PdNbTiHf (No. 99), (110) facet, t_film = 9.2 Å by PBEsol → work function Φ 4.22 eV
In₇Ir₃ (No. 229), substitutional nickel impurity at the iridium site (Ni_Ir), 1 in every 12 substituted by r2SCAN → ΔE_sub 0.06 eV
SnAu₈ (No. 139), (100) facet, t_film = 8.8 Å by HSE06 → work function Φ 4.91 eV
CuPt₂SrSi₂ (No. 164) by HSEsol → density of states N(E) averaged over approximately E_F ± 0.2 eV 0.274 states/eV per atom
Ti₂Sr₂AsSbOF₂ (No. 107), (100) facet, t_film = 4.0 Å by HISS+SOC (remark: doubtful: this k-mesh is coarse for a metal) → electron affinity (EA) 2.96 eV
Ni₂Co (No. 71), (001) facet, t_film = 11.0 Å by r2SCAN → density of states N(E) averaged over approximately E_F ± 0.2 eV 0.883 states/eV per atom, spin polarization near E_F -66.89 %, maximum atom-resolved spin moment 1.944 μB
LiRbTe (No. 129), neutral hydrogen at an interstitial site (Hᵢ), supercell size: 48 atoms, reference: pure elements by r2SCAN+D3(BJ) → E_form 1.94 eV
AuNb₅ (No. 65), (100) facet, t_film = 6.9 Å by LDA → work function Φ 4.74 eV
TiNbMo2Al12 (I4/mmm), neutral N interstitial, 32-atom cell by PBEsol → density of states N(E) averaged over approximately E_F ± 0.4 eV 0.338 states/eV per atom
MgHgZn3Te5 (Cm), neutral Mg-on-Zn antisite (site 2 of 3), 30-atom cell, from the pure elements by HSE06 (remark: doubtful: it includes the strain energy of another functional's geometry) → E_form -0.83 eV
Ni₄Mo (No. 87), (100) facet, t_film = 8.5 Å by HSE06 → density of states N(E) averaged over approximately E_F ± 0.2 eV 0.513 states/eV per atom
FeRu₂Ta (No. 225), (110) facet, t_film = 4.3 Å by LDA (remark: doubtful: it includes the strain energy of another functional's geometry) → specific surface energy 2.96 J m⁻²
ordered LaIn₁.₅Al₀.₅ (No. 69), substitutional zirconium impurity at the lanthanum site (Zr_La) (14-fold site), 1 in every 12 substituted by r2SCAN → density of states N(E) averaged over approximately E_F ± 0.4 eV 0.495 states/eV per atom
MgGa5 (R32), neutral Ga vacancy (next to 10 Ga and 2 Mg), 24-atom cell by PBEsol → average outward displacement of the defect's nearest neighbors -0.058 Å, largest displacement magnitude among host-lattice atoms 0.215 Å
alpha-zinc orthovanadate, substitutional rhenium impurity at the vanadium site (Re_V), 1 in every 4 substituted by BEEF-vdW → net μ_spin per cell 1.999 μB, maximum atom-resolved spin moment 1.305 μB
Ti4Mo (I4/m), (101) surface, 8.7 Å film by r2SCAN → average nearest-neighbor distance 2.577 Å, film thickness (nucleus to nucleus) 7.679 Å, shortest nearest-neighbor distance 2.407 Å
Sn₄Au₂PdCo (No. 12), (010) facet, t_film = 6.2 Å by r2SCAN → calculated E_g 0.00 eV
Cd2Zn3S5 (Cm), neutral Cd vacancy (site 1 of 2), 30-atom cell by LDA (remark: doubtful) → net μ_spin per cell 0.477 μB, maximum atom-resolved spin moment 0.144 μB
Sc2PdCu2 (P4/mbm) by BEEF-vdW → density of states N(E) averaged over approximately E_F ± 0.2 eV 0.839 states/eV per atom
AuSbS2 (P-1) by HSE06 → calculated largest eigenvalue gap in the neighborhood of the Fermi level 1.262 eV, calculated ε(lowest unoccupied) − ε(highest occupied) 1.262 eV
Ge6STe5 (P1), neutral Te-on-Ge antisite (site 5 of 6), 24-atom cell by HSE06 → calculated ε(lowest unoccupied) − ε(highest occupied) 0.000 eV
Ga2NP (Cm), (010) surface, 8.8 Å film by HSE06 → calculated E_g 1.37 eV
MnY₂S₄ (No. 141) by r2SCAN → a-axis lattice constant 7.842 Å, lattice parameter c 11.09 Å
CoFe₂ (No. 139), (110) facet, t_film = 9.9 Å by PBEsol → specific surface energy 2.77 J m⁻²